DFT results

Calculations on AgNiCl₂F₃ (space group C2/c, no. 15) with r2SCAN+U yield an electron effective mass m* of 4.20 mₑ.
Calculations on MgAgAs-type YAuPb with r²SCAN yield an E_form of -0.8 eV atom⁻¹.
With r²SCAN, we obtain for Na₃LiTcO₅ (space group P-1, no. 2) an atomic volume of 11 Å^3/atom.
Calculations on Ta4Ru2N (space group Fd-3m) with r²SCAN yield an average QTAIM charge of Ta of 1.25 e, an average QTAIM charge of Ru of -1.57 e and an average QTAIM charge of N of -1.86 e.
With r²SCAN, we obtain for TiVCrFe (space group P4mm, no. 99) a ρλ along the worst axis of 11.0 ×10⁻¹⁶ Ω m² and a spin polarisation of the current of -17 %.
Calculations on Mg2TaVO6 (space group R3) with r2SCAN+U shifted to the HSE06 gap yield a direct absorption onset at α = 1 μm⁻¹ of 3.22 eV, a calculated excess of the optical onset over the energy gap of 0.08 eV, a direct absorption onset at α = 10 μm⁻¹ of 4.73 eV, a direct-transition absorption coefficient α(589 nm) of 0.00 per μm and an ideal solar cell efficiency for a 0.5 μm thick absorber with direct absorption only of 1.3 %.
Calculations on SrCaMg₆ (space group Amm2, no. 38) with r²SCAN (remark: elastically unstable) yield a density of 1.99 g cm⁻³.
Calculations on HfTi₂Nb₂ (space group P2₁/m, no. 11) with r²SCAN yield a CIE L* of 80, a CIE a* of 4, a yellowness (b*) of 4 and a metric chroma C*ab of 5.
Calculations on MgMn₃Te₄ (space group P-4m2, no. 115) with r2SCAN+rVV10 yield an electron effective mass m* of 1.90 mₑ.
Calculations on Ti₈MnSn₂ (space group Immm, no. 71) with r²SCAN yield an electronic density of states at the Fermi level N(EF) of 0.59 per eV per atom.
Calculations on K₂InGaF₆ (space group R-3, no. 148) with r²SCAN yield a me* in the ab plane of 0.94 mₑ and a conduction-band effective mass along c of 1.6 mₑ.
Calculations on Ca6ThTe8 (space group Fm-3m) with r2SCAN+rVV10 yield an energy above the hull (EAH) of 21 meV/atom, a cohesive energy of 4.45 eV atom⁻¹, a density of 4.86 g cm⁻³ and a formation energy with SOC of -1.799 eV atom⁻¹.
Calculations on Ag3(AsF6)I2 (space group C2/m) with r2SCAN+rVV10 shifted to the HSE06 gap yield a direct absorption onset at α = 1 μm⁻¹ of 4.11 eV, a calculated excess of the optical onset over the energy gap of 1.29 eV, a direct absorption onset at α = 10 μm⁻¹ of 4.65 eV, a direct-transition absorption coefficient α(589 nm) of 0.00 per μm and an ideal solar cell efficiency for a 0.5 μm thick absorber with direct absorption only of 1.2 %.
Calculations on Sr₁₀Bi₄O₃ (space group I4/mmm, no. 139) with r2SCAN+rVV10 yield an imaginary part of the dielectric constant due to interband transitions at 0.5 eV of 28, an imaginary part of the dielectric constant due to interband transitions at 0.75 eV of 14, an imaginary part of the dielectric constant due to interband transitions at 1 eV of 8.0, an imaginary part of the dielectric constant due to interband transitions at 1.25 eV of 3.7, an imaginary part of the dielectric constant due to interband transitions at 1.5 eV of 1.2 and an imaginary part of the dielectric constant due to interband transitions at 2 eV of 0.32.
Calculations on the 119Sn nuclear gamma resonance (NGR) spectrum of Pd₃Sn₂As (space group Cmc2₁, no. 36) with r²SCAN yield a Sn Mössbauer isomer shift with respect to CaSnO₃ or SnO₂ of 2.16 mm/s, a Sn quadrupole splitting of 1.59 mm/s, an electric field gradient (EFG) Vzz at tin nuclei of -16.8 ×10²¹ V/m² and a tin electric field gradient (EFG) asymmetry parameter of 0.96.
With r²SCAN, we obtain for Ca2Ni3SnGe (space group Pmma) a Ni 3d electron count per atom (filled states) of 9.0, an occupied Ni 3d band center relative to the Fermi level of -1.77 eV, a Sn 5s electron count per atom (filled states) of 1.5, an occupied Sn 5s band center relative to the Fermi level of -8.19 eV, a Sn 5p electron count per atom (filled states) of 3.5 and an occupied Sn 5p band center relative to the Fermi level of -3.24 eV.